Calculated properties

BiIn2GaS6 [P21/m] / HSE / optical permittivity ε_opt: 6.88 / optical index n: 2.62 / birefringence: 0.238 / reflectivity below the band gap: 0.201 / electronic polarizability: 36.8 Å³ per formula unit
monoclinic silver magnesium zirconium fluoride Ag2MgZr2F14 [#12] / HSE / optical permittivity ε_opt: 2.56 / optical index n: 1.60 / birefringence: 0.211 / reflectivity below the band gap: 0.053 / electronic polarizability: 22.2 Å³ per formula unit
monoclinic iron ruthenium oxide FeRuO4 [#14] / r2SCAN+U and HSE06 / optical permittivity ε_opt: 9.68 / ionic part of the relative permittivity: 31.2 / optical index n: 3.11 / birefringence: 0.042 / reflectivity below the band gap: 0.264 / electronic polarizability: 11.2 Å³ per formula unit
orthorhombic strontium tantalum oxide Sr2Ta2O7 [#36] / HSE / optical permittivity ε_opt: 3.90 / optical index n: 1.97 / birefringence: 0.071 / reflectivity below the band gap: 0.107 / electronic polarizability: 18.1 Å³ per formula unit
CaGe(PO4)2 [C2/m] / HSE / optical permittivity ε_opt: 2.79 / optical index n: 1.67 / birefringence: 0.022 / reflectivity below the band gap: 0.063 / electronic polarizability: 12.3 Å³ per formula unit
orthorhombic As1 Bi3 S6 [#36] / r2SCAN and r2SCAN+rVV10 / optical permittivity ε_opt: 11.5 / ionic part of the relative permittivity: 29.7 / optical index n: 3.38 / birefringence: 0.199 / reflectivity below the band gap: 0.296 / electronic polarizability: 47.4 Å³ per formula unit
Sr-åkermanite (Sr2MgSi2O7) [#113] / r²SCAN / optical permittivity ε_opt: 2.71 / ionic part of the relative permittivity: 5.12 / optical index n: 1.65 / birefringence: 0.013 / reflectivity below the band gap: 0.060 / electronic polarizability: 14.4 Å³ per formula unit
monoclinic barium silver titanium fluoride BaAg2TiF8 [#10] / HSE / optical permittivity ε_opt: 2.52 / optical index n: 1.59 / birefringence: 0.032 / reflectivity below the band gap: 0.052 / electronic polarizability: 15.1 Å³ per formula unit
monoclinic Mn3 O14 Sb3 Y2 [#12] / HSE / optical permittivity ε_opt: 4.03 / optical index n: 2.01 / birefringence: 0.061 / reflectivity below the band gap: 0.112 / electronic polarizability: 31.7 Å³ per formula unit
cubic iron fluoride FeF3 [#227] / r2SCAN+U and HSE06 / optical permittivity ε_opt: 2.11 / ionic part of the relative permittivity: 3.89 / optical index n: 1.45 / birefringence: 0.000 / reflectivity below the band gap: 0.034 / electronic polarizability: 4.47 Å³ per formula unit [measured: FeF3 (rhombohedral, R-3c): refractive index 1.54 (single crystal, at 525 nm)]
CaLaPTe [R3m] / r2SCAN and r2SCAN+rVV10 / optical permittivity ε_opt: 8.33 / ionic part of the relative permittivity: 9.09 / optical index n: 2.89 / birefringence: 0.123 / reflectivity below the band gap: 0.236 / electronic polarizability: 20.2 Å³ per formula unit
SrAl2Se4 [Cccm] / HSE / optical permittivity ε_opt: 4.95 / optical index n: 2.23 / birefringence: 0.155 / reflectivity below the band gap: 0.144 / electronic polarizability: 25.2 Å³ per formula unit
rhombohedral B4 Cr3 O12 Y1 [#155] / r2SCAN+U and HSE06 / optical permittivity ε_opt: 3.69 / ionic part of the relative permittivity: 6.33 / optical index n: 1.92 / birefringence: 0.087 / reflectivity below the band gap: 0.099 / electronic polarizability: 21.9 Å³ per formula unit
monoclinic Ag2 Cd1 S3 Se1 Sn1 [#8] / r2SCAN and r2SCAN+rVV10 / optical permittivity ε_opt: 7.41 / ionic part of the relative permittivity: 2.99 / optical index n: 2.72 / birefringence: 0.071 / reflectivity below the band gap: 0.214 / electronic polarizability: 32.4 Å³ per formula unit
gamma-CuMoO4 / r2SCAN and HSE06 / optical permittivity ε_opt: 4.41 / ionic part of the relative permittivity: 7.13 / optical index n: 2.10 / birefringence: 0.315 / reflectivity below the band gap: 0.126 / electronic polarizability: 9.71 Å³ per formula unit
pyrochlore Er2Mn2O7 / r2SCAN+U and HSE06 / optical permittivity ε_opt: 6.12 / ionic part of the relative permittivity: 13.2 / optical index n: 2.47 / birefringence: 0.000 / reflectivity below the band gap: 0.180 / electronic polarizability: 18.0 Å³ per formula unit
triclinic lanthanum cobalt iron oxide La4Co3FeO12 [#2] / r2SCAN+U and HSE06 / optical permittivity ε_opt: 5.90 / ionic part of the relative permittivity: 20.8 / optical index n: 2.43 / birefringence: 0.103 / reflectivity below the band gap: 0.174 / electronic polarizability: 34.2 Å³ per formula unit
BiGaAl2O6 [C2/c] / r²SCAN (remark: has imaginary modes) / optical permittivity ε_opt: 3.84 / optical index n: 1.96 / birefringence: 0.155 / reflectivity below the band gap: 0.105 / electronic polarizability: 14.6 Å³ per formula unit / max. polar LO freq.: 861 cm^-1
monoclinic potassium sodium ruthenium oxide K3NaRu2O8 [#15] / HSE / optical permittivity ε_opt: 2.88 / optical index n: 1.70 / birefringence: 0.023 / reflectivity below the band gap: 0.067 / electronic polarizability: 21.2 Å³ per formula unit
monoclinic Al1 Ge1 P1 Sr2 [#11] / HSE / optical permittivity ε_opt: 11.2 / optical index n: 3.35 / birefringence: 0.733 / reflectivity below the band gap: 0.292 / electronic polarizability: 26.2 Å³ per formula unit
trigonal sodium platinum fluoride Na2PtF6 [#150] / r²SCAN / optical permittivity ε_opt: 2.16 / ionic part of the relative permittivity: 2.43 / optical index n: 1.47 / birefringence: 0.028 / reflectivity below the band gap: 0.036 / electronic polarizability: 8.49 Å³ per formula unit [measured: refractive index 1.448 (single crystal, least principal value)]
rhombohedral lithium dysprosium sulfide LiDyS2 [#166] / HSE / optical permittivity ε_opt: 5.22 / optical index n: 2.29 / birefringence: 0.185 / reflectivity below the band gap: 0.153 / electronic polarizability: 11.4 Å³ per formula unit
MnPdO4 [C2/m] / HSE / optical permittivity ε_opt: 7.50 / optical index n: 2.74 / birefringence: 1.318 / reflectivity below the band gap: 0.216 / electronic polarizability: 10.7 Å³ per formula unit
monoclinic calcium nickel oxide CaNi2O4 [#13] / r2SCAN+U and HSE06 / optical permittivity ε_opt: 5.24 / ionic part of the relative permittivity: 4.70 / optical index n: 2.29 / birefringence: 0.584 / reflectivity below the band gap: 0.154 / electronic polarizability: 10.9 Å³ per formula unit
MnPO4·H2O [C2/c] / r2SCAN+U and HSE06 / optical permittivity ε_opt: 3.15 / ionic part of the relative permittivity: 4.12 / optical index n: 1.77 / birefringence: 0.181 / reflectivity below the band gap: 0.078 / electronic polarizability: 8.88 Å³ per formula unit
tetragonal niobium oxide NbO2 [#88] / HSE / optical permittivity ε_opt: 7.84 / optical index n: 2.80 / birefringence: 0.243 / reflectivity below the band gap: 0.224 / electronic polarizability: 5.83 Å³ per formula unit [measured: NbO2 (low-temperature phase (distorted rutile), I41/a): electronic permittivity 7.2 (in the basal plane, 298 K, IR reflectance oscillator fit)]
monoclinic Ba2 I1 P7 [#11] / r2SCAN and r2SCAN+rVV10 / optical permittivity ε_opt: 6.41 / ionic part of the relative permittivity: 4.72 / optical index n: 2.53 / birefringence: 0.050 / reflectivity below the band gap: 0.188 / electronic polarizability: 40.8 Å³ per formula unit
Sr2V3O8 [C2/m] / HSE / optical permittivity ε_opt: 4.24 / optical index n: 2.06 / birefringence: 0.366 / reflectivity below the band gap: 0.120 / electronic polarizability: 21.1 Å³ per formula unit
monoclinic Er1 Na1 O8 S2 [#11] / HSE / optical permittivity ε_opt: 2.52 / optical index n: 1.59 / birefringence: 0.059 / reflectivity below the band gap: 0.052 / electronic polarizability: 12.1 Å³ per formula unit
orthorhombic Eu2 N8 Si5 [#31] / r2SCAN and HSE06 (remark: has imaginary modes) / optical permittivity ε_opt: 4.58 / ionic part of the relative permittivity: 10.5 / optical index n: 2.14 / birefringence: 0.027 / reflectivity below the band gap: 0.132 / electronic polarizability: 23.5 Å³ per formula unit
AgRuTeO6 [P-31c] / HSE / optical permittivity ε_opt: 6.54 / optical index n: 2.56 / birefringence: 0.464 / reflectivity below the band gap: 0.192 / electronic polarizability: 18.1 Å³ per formula unit
SrPdF5 [C2/c] / HSE / optical permittivity ε_opt: 2.71 / optical index n: 1.65 / birefringence: 0.302 / reflectivity below the band gap: 0.060 / electronic polarizability: 10.3 Å³ per formula unit